Simulation summary

Task: estimate the r²SCAN result for Sr3GaAlSn2 (#44) (remark: metallic, and in good metals electrons carry most of the heat).
Answer: Pugh ratio (K/G) 1.38, longitudinal wave velocity 4.16 km/s, transverse wave speed cT 2.53 km/s, mean sound speed 2.79 km/s, Debye temp. 263 K and theoretical minimum κL 0.51 W m-1 K-1